Q: What does r2SCAN on r2SCAN+rVV10 geometries give for a t-Hf0.5Zr0.5O2 (001) slab in vacuum (P42/nmc, 2 cation layers) (indices based on a 3.6 × 3.6 × 5.2 Å unit cell, layered Hf/Zr ordering, 2 adsorbed H2O per face, 26 Å² surface cell) (remark: not checked against measurements; the film left that phase as it relaxed, and what it became depends on the search)?
A: The slab energy in excess of the bulk crystal and free H2O at 0 K, divided by the total area of both surfaces is -0.213 J m⁻² and the E_rel w.r.t. monoclinic P21/c bulk and H2O(g) at 0 K is -56.4 meV per cation.

Task: estimate the r²SCAN result for ZrO2 [P42/nmc] (tetragonal structure, in shear on (010) along [100], other stresses relaxed) (remark: past the first instability in r2SCAN).
Answer: min. Zr-O distance at max. stress (neighbors defined at zero strain) 2 Å and max. Zr-O interatomic distance at max. stress (zero-strain neighbor list) 2.68 Å

Task: estimate the PBE0-D3(BJ)//ωB97X-D3(BJ) result for gaseous Fe(O2CH)2 (name: bis(formato)iron) (remark: not checked against measurements; the double hybrid and the other functionals disagree).
Answer: vertical electron affinity EA_v 0.46 eV

Task: estimate the HSE result for N-decorated O vacancy near the interface of amorphous SiO2 on amorphous InGaZnO4 (0.3 Å from interface 1 on the amorphous SiO2 side) (remark: one site in one model; shallow levels aren't counted; the passivant doesn't stay bonded at the defect; a nearby site is lower; a lower state of another sort isn't counted; includes a wider rearrangement of the stack; its depth differs with its charge).
Answer: stable charge state at the VBM of amorphous InGaZnO4 4 e and charge state of lowest formation energy at the conduction band minimum of amorphous InGaZnO4 -1 e

Task: estimate the PBE0-D3(BJ)/SMD//B3LYP-D4 with no outer waters result for the aqueous conversion of [Cu(C4H4O5)(H2O)5] (octahedral, doublet, ligand bound by 1 carboxyl O, protonated at alcohol O) to [Cu(C4H4O5)(H2O)3] (octahedral, doublet, ligand bound by 1 alcohol OH and 2 carboxyl O, protonated at coordinated alcohol O) (balanced by liquid water; ligand, in any protonation state: L-malate) (remark: not checked against measurements).
Answer: standard Gibbs energy difference (products − reactants) at 25 °C -16.0 kJ mol⁻¹

Task: estimate the r2SCAN+rVV10 result for a B atom (in BCl2; bonded to 2 Cl, and to 2 Ir of the surface) of the adsorbed product of the step BCl3 → BCl2* + Cl* on bare Ir(111) surface (areal coverage of 0.98 per square nanometer) (remark: the product may have lower forms).
Answer: smallest bonded B–Cl distance 1.79 Å, largest bonded B–Cl distance 1.93 Å, d_min(B_ads–Ir_surf) 2.13 Å, distance from B to the farthest surface Ir atom bonded to it 2.14 Å and perpendicular height above the outermost heavy atom of the adsorbate-free substrate 1.7 Å

Task: estimate the transition-state theory on r2SCAN+rVV10 (no better than guessing on published processes) result for the initial uptake of HfCl4 after the inhibitor pyridine (100 Pa; a layer with a one-molecule gap in each cell wherever it stays) on clean Mo(110) vs. amorphous SiO2 with 4.1 OH/nm² (precursor partial pressure 10 Pa) (remark: this method missed its lab check on sticking probabilities; first steps on ideal surfaces, not a film's selectivity; one patch of a glass that a learned potential made; the limits are for a further step that takes 1 s or no time; the slab has a lower form; this approach missed its lab check on selectivity; uptake on Mo(110) is rough).
Answer: lower limit of log10 r_uptake(Mo(110)) − log10 r_uptake(SiO2) at 150 °C -5.9, lower limit of log10 r_uptake(Mo(110)) − log10 r_uptake(SiO2) at 250 °C -8.1, lower limit of log10 r_uptake(Mo(110)) − log10 r_uptake(SiO2) at 350 °C -9.5, upper limit of log10(R_Mo(110)/R_SiO2) for uptake at 150 °C 0.0, upper limit of log10(R_Mo(110)/R_SiO2) for uptake at 250 °C 0.0 and upper limit of log10(R_Mo(110)/R_SiO2) for uptake at 350 °C 0.0

Task: estimate the scalar-relativistic r2SCAN result for a free pair of neutral helium and cesium atoms (lowest electronic state located, positive if the negative end points away from Cs).
Answer: dipole moment function μ(R) at R = 0.1 Å 0.64 D, dipole moment function μ(R) at R = 0.125 Å 0.19 D, dipole moment function μ(R) at R = 0.15 Å 1.00 D, dipole moment function μ(R) at R = 0.2 Å 1.05 D, dipole moment function μ(R) at R = 0.25 Å 1.05 D and dipole moment function μ(R) at R = 0.3 Å 1.30 D

Q: What does GGA-PBEsol give for the N interstitial at the Σ5 (310)[001] symmetric tilt GB of CsCl-structured NiAl (solute coverage of 1.29 nm⁻²) (remark: not checked against measurements)?
A: The segregation energy relative to the equivalent site in bulk NiAl (negative if bound), most stable site is -1.24 eV.

Q: What does GGA-PBEsol give for Al-site Cu in L12 Al3Sc (remark: not checked against measurements)?
A: The V_rel is -4.0 Å3, the (dE_f/dε_∥)_min over orientations, (001) biaxial strain, tension positive is 21 meV/%, the max. slope of formation energy vs. (001) in-plane biaxial tensile strain across orientational variants of the defect is 43 meV/%, the strain derivative of the defect formation energy for uniaxial stress along [100] (tensile strain positive), minimum over defect orientations is 9 meV/% and the maximum ∂E_form/∂ε over orientations, uniaxial tension along [100] with lateral relaxation is 27 meV/%.

Task: estimate the HSE06 ΔSCF on r2SCAN geometries result for an O atom (neighbours Zn at 2.07 Å (which has 4 O), In at 2.13 Å (5 O), In at 2.14 Å (5 O), In at 2.14 Å (5 O); 2.26 Å from the defect) at an O vacancy (charge +2; the missing O was bonded to 4 In; nearest metals In at 2.3 Å, In at 2.3 Å, In at 2.3 Å, In at 2.5 Å and In at 3.3 Å) in amorphous In-Zn-O with In:Zn = 1:1 (remark: not checked against measurements; a learned potential made the glass; the structure isn't a minimum in HSE06; includes a lasting rearrangement of the glass; without the cell's charged background, about 0.2 eV higher per unit of positive charge).
Answer: E_B(O 1s) − ⟨E_B(O 1s, defect-free film)⟩ 0.57 eV

Task: estimate the r²SCAN result for C-site B paired with C-site O in 4H-SiC (4H polytype, charge +1, on the C site with 4 Si at 1.89 Å and the C site with 4 Si at 1.88 to 1.90 Å, atom: B with 4 Si at 1.85 to 1.95 Å, part of the defect).
Answer: ground-state partial charge on boron from Bader analysis -2.60 e